Simulation summary

Compound, Case, Method, Remark, "EB(Zn 2p3/2) (adsorbate-free surface E_vac = 0, calibrated to one experimental line) [eV]"
"hydroxylated wurtzite ZnO(0001), with 5.6 bridging OH per nm²", "surface Zn atom (bonded to 3 O, and to O of the adsorbate; 1.3 Å below the adsorbate-free surface's top heavy atom) beside intact adsorbed hexafluoroacetylacetone (enol), coverage 0.92 per nm²", HSE06 ΔSCF on r²SCAN+rVV10 geometries, "its lab check passed, but had no case like this; the slab has an unscreened polarization field; the slab's own field lowers the top's lines by roughly 0.2 eV against the substrate's; its calibration, in a metal, may not carry over; a bond of the surface opens", 1024.09